Calculated properties

When Sn on Hf's site in HfN [Fm-3m] is calculated with r²SCAN (remark: not checked against measurements), the solution energy of Sn relative to bulk Sn and bulk Hf is 6.62 eV.
We ran RPBE on r2SCAN geometries on Bi in an interstitial position in Ta5N6 [P63/mcm, hexagonal] (remark: not checked against measurements; it pushes an atom of Ta off its site) and found that its dissolution energy of Bi, referenced to bulk Bi is 7.83 eV.
When interstitial I in NiSi [Pnma] (most stable site, I taken from HI with release of H2) is calculated with PBEsol on rescaled r2SCAN geometries (remark: not checked against measurements; the lowest interstitial has a host atom off its site, which may take a high barrier to reach; the small cell strains the interstitial, raising its energy), the solution energy without ZPE correction is 6.32 eV and the ΔE_sol (with r2SCAN ZPE correction) is 6.34 eV.
We ran PBE0-D3(BJ) on r2SCAN+rVV10 geometries on one triplet O2 molecule in glassy SnO2 (min.-energy site, 1 cell, d(center–nearest atom) = 2.67 Å in pristine glass, min. contact d(O···O) = 2.63 Å) (remark: not checked against measurements; a learned potential made the glass; the search can miss sites where the gas takes an electron or reacts) and found that its solution energy E_sol (gas-phase reference, negative = bound) is -0.01 eV.
We ran PBEsol on r2SCAN geometries on Pt on the Ni site in Ni2Si [Pnma, orthorhombic] (energetically preferred site among the inequivalent ones) (remark: not checked against measurements) and found that its solution energy of Pt relative to bulk Pt and bulk Ni is 0.18 eV.
We ran optB86b-vdW on r2SCAN geometries on Bi on the Si site in TiSi2 [Fddd, orthorhombic] (chemical potentials bounded by the elemental phases or spontaneous vacancy formation, competing compounds not considered) (remark: not checked against measurements) and found that its heat of solution of bulk bismuth at the Ti-rich limit is 1.44 eV and its heat of solution of bulk bismuth at the Si-rich limit is 2.26 eV.
When Fe on Si's site in RuSi [Pm-3m] (rich limits set by the pure elements or spontaneous vacancies, ignoring other compounds) is calculated with RPBE on r2SCAN geometries (remark: not checked against measurements), the heat of solution of bulk iron at the Ru-rich limit is 0.43 eV and the heat of solution of bulk iron at the Si-rich limit is 0.90 eV.
We ran PBEsol on r2SCAN geometries on an Ge atom dissolved interstitially in amorphous Ta40W35Si25 (starting positions at the largest voids, after relaxation, mean over sites) (remark: not checked against measurements; a learned potential made the glass; an estimate, as the glass settled further at some sites; the glass settled further at some sites) and found that its dissolution energy relative to bulk Ge is 0.54 eV.
We ran RPBE on r2SCAN geometries on Pd on the B site in NbB2 [P6/mmm, hexagonal] (remark: not checked against measurements) and found that its solution energy of Pd relative to bulk Pd and bulk B is 2.32 eV.
When W in an interstitial position in Ta4N3 [I4/mmm, tetragonal] (vacancy-ordered rock-salt structure) is calculated with RPBE on r2SCAN geometries (remark: not checked against measurements), the dissolution energy of W, referenced to bulk W is 8.73 eV.
We ran RPBE on r2SCAN geometries on Sb on Al's site in NbAl3 [I4/mmm] (the lowest of the inequivalent sites) (remark: not checked against measurements) and found that its solution energy of Sb relative to bulk Sb and bulk Al is 1.27 eV.
We ran RPBE on r2SCAN geometries on Re on the Ni site in Ni2Al3 [P-3m1, trigonal] (chemical potentials bounded by the elemental phases or spontaneous vacancy formation, competing compounds not considered) (remark: not checked against measurements) and found that its heat of solution of bulk rhenium at the Ni-rich limit is 2.17 eV and its heat of solution of bulk rhenium at the Al-rich limit is 0.68 eV.
We ran rev-vdW-DF2 on r2SCAN+rVV10 geometries on one H2 molecule in glassy LaAlO3 (deepest energy well in a single cell, centered 2.38 Å from the closest atom of the undisturbed matrix, with a closest contact of 2.18 Å between H and O) (remark: not checked against measurements; a learned potential made the glass; a lower site may be missing) and found that its solution energy E_sol (gas-phase reference, negative = bound) is 0.13 eV.
We ran r2SCAN+rVV10 on rescaled r2SCAN geometries on the bound F–vacancy pair, with the vacancy on the C site, in Mo2C [Pbcn, orthorhombic] (4 Mo and 2 C around F, counting C vacancy formation relative to pure C, F supplied by HF with loss of H2) (remark: not checked against measurements) and found that its solution energy without ZPE correction is 3.39 eV and its ΔE_sol (with r2SCAN ZPE correction) is 3.36 eV.
We ran rev-vdW-DF2 on r2SCAN+rVV10 geometries on one Ne atom in glassy TiSi2O6 (deepest energy well in a single cell, centered 3.12 Å from the closest atom of the undisturbed matrix, with a closest contact of 3.12 Å between Ne and O) (remark: not checked against measurements; a learned potential made the glass) and found that its solution energy E_sol (gas-phase reference, negative = bound) is -0.11 eV.
We ran rev-vdW-DF2 on r2SCAN+rVV10 geometries on one Kr atom in glassy Ga2O3 (deepest energy well in a single cell, centered 2.22 Å from the closest atom of the undisturbed matrix, with a closest contact of 2.75 Å between Kr and O) (remark: not checked against measurements; a learned potential made the glass) and found that its solution energy E_sol (gas-phase reference, negative = bound) is 1.72 eV.
We ran r2SCAN on rescaled RPBE geometries on the Br–vacancy complex in Ni [Fm-3m, cubic] (ferromagnetic, Br with 12 Ni neighbors, vacancy formation included, Br referenced to gas-phase Br2) (remark: not checked against measurements; this functional tends to overestimate metals' moments) and found that its solution energy without ZPE correction is 2.79 eV and its heat of solution with the ZPE correction calculated in RPBE is 2.79 eV.
We ran r2SCAN+rVV10 on r2SCAN geometries on an Ga atom dissolved interstitially in amorphous ZrO2 (defect charge +3, E_F at mid-gap, mean over cells (lowest-energy site in each)) (remark: not checked against measurements; a learned potential made the glass) and found that its dissolution energy relative to bulk Ga is -1.91 eV and its solution energy relative to a free Ga atom is -4.94 eV.
We ran RPBE on rescaled r2SCAN geometries on Br in an interstitial position in TiAl3 [I4/mmm, tetragonal] (lowest-energy site, kick-out configuration with Br on the Al site, Br coordinated by 6 Al and 3 Ti, host Al displaced from lattice sites, Br from HBr releasing H2) (remark: not checked against measurements) and found that its solution energy without ZPE correction is 5.18 eV and its ΔE_sol (with r2SCAN ZPE correction) is 5.18 eV.
When an extra Rh atom in amorphous SiOₓ with x = 1.5 (defect charge +1, E_F at mid-gap, mean over cells (lowest-energy site in each)) is calculated with DD-PBE0 on r2SCAN geometries (remark: not checked against measurements; the glass is a bond-switching model; the glass settled further in some cells), the solution energy relative to a free Rh atom is -2.49 eV.
When an extra Ir atom in organosilicate glass (SiCOH) with CH2 as a quarter of its bridges (charge +2, Fermi level at mid-gap, mean over cells' lowest sites) is calculated with DD-PBE0 on r2SCAN geometries (remark: not checked against measurements; the glass is a bond-switching model; an electronic state is unsure; this method may prefer other sites), the solution energy relative to a free Ir atom is 0.98 eV.
We ran RPBE on r2SCAN geometries on Sc on the Si site in RhSi [Pnma, orthorhombic] (remark: not checked against measurements) and found that its solution energy of Sc relative to bulk Sc and bulk Si is 0.88 eV.
We ran PBE0-D3(BJ) on r2SCAN+rVV10 geometries on one H2 molecule in glassy GeSe (deepest energy well in a single cell, centered 2.91 Å from the closest atom of the undisturbed matrix, with a closest contact of 2.75 Å between H and Se) (remark: not checked against measurements; a learned potential made the glass) and found that its solution energy E_sol (gas-phase reference, negative = bound) is -0.07 eV.
When an additional vanadium atom in the amorphous Ta36Si14N50 matrix (starting positions at the largest voids, after relaxation, mean over sites) is calculated with r²SCAN (remark: not checked against measurements; a learned potential made the glass; the glass settled further at some sites; an estimate, as the glass settled further at some sites), the dissolution energy relative to bulk V is -0.51 eV.